First-principles data

Br-substituted a-HfO2 (initially bare, 5.0 O nm⁻² replaced, 2 Br for each), cell area 1.20 nm² / RPBE//r²SCAN+rVV10 (remark: a rebuilt layer, which a real surface needn't reach; one patch of a glass that a learned potential made) / shift of the vacuum level from the unmodified surface (against the potential deep in the slab): 1.13 eV